Simulation summary

* Sr3NiScO6 (space group C2/c), (001) surface, ending in half a plane of Ni over O, from the bulk band edges: HSE06 ionization potential 5.47 eV
* C9H6CoN6O2 (space group C2/m, No. 12), (40-1) surface, terminated by N (out of C2H4N) over 3 N (out of C2N3), 2 C (out of C2N3), H2N, N, 2 O, C, C2H4 (out of C2H4N) and 2 C, from the bulk band edges: r²SCAN+rVV10 ionization potential 5.69 eV
* MgCdSi2As4 (space group I-4, No. 82), (001) surface, terminated by a half layer of As over MgSi, from the bulk band edges: r2SCAN ionization potential 5.54 eV
* FeAlF6 (space group R-3), (01-12) surface, ending in F over 2 F, from the bulk band edges: r²SCAN+U ionization potential 11.69 eV
* Ca2CuFeO3S (space group P4/nmm), (100) surface, ending in Ca2CuFeO3S over Ca2CuFeO3S, from the bulk band edges: r2SCAN ionization potential 3.81 eV
* LiScSi2O6 pyroxene (space group C2/c, No. 15), (100) surface, terminated by a half layer of O over O, Si, a half layer of O and LiSc, from the bulk band edges: HSE06 ionization potential 9.32 eV
* Ag2ZnGeTe4 (space group I-4, No. 82), (110) surface, terminated by AgGeTe2 over Te, from the bulk band edges: HSE06 ionization potential 4.95 eV
* La3MnFeS7 (space group P6_3, No. 173), (10-10) surface, terminated by a half layer of Mn over S, from the bulk band edges: HSE06 ionization potential 5.35 eV
* Na2ZrGe2O7 (space group P-1, No. 2), (1-10) surface, terminated by O over O and Na, from the bulk band edges: r2SCAN ionization potential 6.78 eV
* BaTeSe3 (space group Pnma, No. 62), (011) surface, terminated by Se over Ba, from the bulk band edges: HSE06 ionization potential 5.10 eV
* SnF3 (space group Fm-3m, No. 225), (100) surface, terminated by F over Sn2F4, from the bulk band edges: r2SCAN ionization potential 7.87 eV
* VF5 (space group Pnma, No. 62), (001) surface, terminated by a half layer of F over F, from the bulk band edges: HSE06 ionization potential 12.02 eV